First-principles data

We ran r²SCAN on triclinic Mg₂TiNbO₅N (P1) and found that its bulk modulus B is 171 GPa.
We ran r²SCAN on Mn2Ni3Si3 (P21/m) and found that its formation enthalpy is -0.5 eV atom⁻¹.
When hexagonal V₅Ru₃B₁₂ (P-6m2) is calculated with r²SCAN, the bulk modulus B is 292 GPa.
We ran r2SCAN+U+rVV10 on monoclinic MoF₅ (C2/m) and found that its formation enthalpy is -2.6 eV atom⁻¹. When it is measured, the formation enthalpy is -1387.4 kJ/mol (monoclinic, 298 K).
We ran the RPA on formation and cohesion (on r2SCAN's orbitals) on monoclinic NbTe₂ (C2/m) and found that its RPA cohesive energy is 4.34 eV atom⁻¹ and its ACFDT-RPA formation energy is -0.54 eV atom⁻¹.
When cubic CaMn₃Tc₄O₁₂ (Im-3) is calculated with r2SCAN+U, the formation enthalpy is -2.0 eV atom⁻¹.
We ran r2SCAN+rVV10 on the (001) facet of tetragonal FrMoO₃F (P4bm) and found that its surface energy γ is 0.4 J m-2.
When cubic Zr₂Ni₆Al₅ (Pm-3) is calculated with r²SCAN, the bulk modulus B is 163 GPa.